Computed values

Q: What does r2SCAN+rVV10 give for monoclinic W2As3 (C2/m)?
A: The density of states within about 0.2 eV of the Fermi energy is 0.345 states/eV per atom.

Q: What does DFT (LDA) give for Ga3Al2InN3P3 (P31m)?
A: The mean atomic volume is 15.6 Å³/atom.

Q: What does DFT (LDA) give for rock-salt MgO (+3% biaxial strain in the (111) plane)?
A: The energy difference ΔE with respect to the unstrained lattice is 19.53 meV/atom and the average in-plane stress (tensile positive) is 10.74 GPa.

Task: estimate the DFT-PBEsol result for CaFe4Sb12 (Im-3).
Answer: volumetric mass density 7.689 g/cc, average nearest-neighbor distance 2.569 angstrom, lattice parameter a 9.065 angstrom and ⟨d⟩ from the Ca site to its 12 NNs 3.368 angstrom
Experiment gives CaFe4Sb12 (Im-3) a = 9.171 Å (skutterudite).

Task: estimate the HSE06@PBE result for trigonal Zn4S3Se (P3m1).
Answer: computed direct band gap 2.743 eV

Q: What does Stillinger-Weber (force field) give for Cd3ZnTe4 (P-43m)?
A: The Voigt–Reuss–Hill shear modulus is 20.49 GPa, the E_Hill is 53.45 GPa, the C11 is 66.86 GPa, the C12 is 34.76 GPa, the C44 is 24.13 GPa and the polycrystalline Poisson's ratio ν (Hill average) is 0.304.

Task: estimate the PBE+D3(BJ) result for monoclinic SnHfS2Te2 (Pm).
Answer: ⟨d⟩ from the Hf site to its 3 NNs 2.493 angstrom

Task: estimate the MS2 result for rhombohedral PbSi4CGe4 (R3m).
Answer: density of states within about 0.2 eV of the Fermi energy 0.231 states/eV per atom

Task: estimate the DFT-r2SCAN result for trigonal Mg4S2SeTe (P3m1).
Answer: hole effective mass (harmonic mean over directions) 0.513 mₑ

Task: estimate the DFT-PBEsol result for orthorhombic InBAsSb (Pmm2).
Answer: mean atomic volume 22.4 Å³/atom

Q: What does PBE+D3(BJ) give for hexagonal SbNbSe4 (P-6m2)?
A: The formation energy from the elements is -0.38 eV/atom.

Q: What does DFT-PBE give for rhombohedral Mg3ZnSe4 (R-3m)?
A: The mean atomic volume is 20.9 Å³/atom.

Task: estimate the SCAN result for hexagonal Co2AgTi (P-6m2).
Answer: density of states within about 0.2 eV of the Fermi energy 0.742 states/eV per atom, mean Fermi speed 3.135 10⁵ m/s, spin polarization around the Fermi energy -20.91 % and highest spin moment of any atom 1.639 Bohr magnetons

Q: What does PBE+U give for orthorhombic KLaZr2O6 (Amm2)?
A: The computed band gap E_g is 3.19 eV.

Q: What does DFT-r2SCAN give for RbNiMn3O8 (C2/m)?
A: The net spin moment is 0.77 μ_B/atom.

Q: What does DFT (LDA) give for monoclinic TaVSi4 (P2) (+3% biaxial strain in the (001) plane)?
A: The density of states within about 0.4 eV of the Fermi energy is 0.412 states/eV per atom and the average in-plane stress (tensile positive) is 12.73 GPa.

Task: estimate the PET-MAD-S 1.6 (machine-learned potential) result for rhombohedral Y4Te2Se (R-3m) (remark: without LO-TO splitting).
Answer: highest Γ-point phonon frequency 194 1/cm

Q: What does DFT-PBEsol give for rhombohedral Mo4S7Se (R3m)?
A: The density of states within about 0.4 eV of the Fermi energy is 0.605 states/eV per atom.

Q: What does DFT-PBE give for cubic SrSnZrTiO6 (F-43m)?
A: The volumetric mass density is 5.503 g/cc, the average nearest-neighbor distance is 2.159 angstrom, the lattice parameter a is 8.107 angstrom and the ⟨d⟩ from the Zr site to its 6 NNs is 2.086 angstrom.

Task: estimate the PET-MAD-S 1.6 (machine-learned potential) result for double perovskite Cs2NaScCl6 (Fm-3m).
Answer: mean atomic volume 28.9 Å³/atom

Q: What does mBJ give for AlNbO4 (P-421m)?
A: The computed direct band gap is 3.604 eV.

Q: What does DFT-r2SCAN give for cubic Al3InAs4 (P-43m) (on the lattice of InGa3As4)?
A: The frequency of the lowest Γ-point optical mode (negative values denote imaginary frequencies) is 75.90 1/cm.

Q: What does SevenNet-0 (machine-learned potential) give for monoclinic Zn2GaAl3O8 (Cm) (remark: without LO-TO splitting)?
A: The highest Γ-point phonon frequency is 787 1/cm.

Q: What does DFT (LDA) give for tetragonal Cu2FeSnS4 (I-42m) (+1.5% uniaxial strain along [110])?
A: The density of states within about 0.2 eV of the Fermi energy is 0.447 states/eV per atom, the spin polarization around the Fermi energy is -38.52 %, the highest spin moment of any atom is 2.807 Bohr magnetons, the energy difference ΔE with respect to the unstrained lattice is 0.898 meV/atom and the uniaxial tensile stress (negative in compression) is 1.015 GPa.

Q: What does PET-MAD-S 1.6 (machine-learned potential) give for orthorhombic TiTaAl6 (Cmmm) (+1.5% biaxial strain in the (001) plane)?
A: The energy difference ΔE with respect to the unstrained lattice is 6.237 meV/atom and the average in-plane stress (tensile positive) is 4.095 GPa.

Q: What does DFT-PBEsol give for trigonal TaTiS3Te (P3m1) (at 0.5 GPa)?
A: The density of states within about 0.2 eV of the Fermi energy is 0.525 states/eV per atom.

Q: What does DFT-PBEsol give for tetragonal TiSi2 (I4/mmm) (on the lattice of TiAl2)?
A: The basal-plane ρλ is 7.999 10⁻¹⁶ Ω m² and the ρλ figure of merit for c-axis transport is 7.497 10⁻¹⁶ Ω m².

Q: What does B3PW91 give for GaAl2AsSb2 (P3m1) (-2.25% biaxial strain in the (0001) plane)?
A: The computed band gap E_g is 1.18 eV.

Task: estimate the DFT-PBE result for monoclinic SnSi5C2 (Cm) (+3% biaxial strain in the (001) plane).
Answer: density of states within about 0.2 eV of the Fermi energy 0.087 states/eV per atom, energy difference ΔE with respect to the unstrained lattice 19.18 meV/atom and average in-plane stress (tensile positive) 6.032 GPa

Task: estimate the PET-OMat-S (machine-learned potential) result for hcp Y (P63/mmc) (remark: without LO-TO splitting).
Answer: highest Γ-point phonon frequency 141 1/cm

Q: What does SevenNet-0 (machine-learned potential) give for InGaPAs (R3m)?
A: The formation energy from the elements is -0.27 eV/atom.

Q: What does DFT-PBE give for SnGe (P63mc) (+2.4% uniaxial strain along [0001], other dimensions held)?
A: The density of states within about 0.2 eV of the Fermi energy is 0.048 states/eV per atom.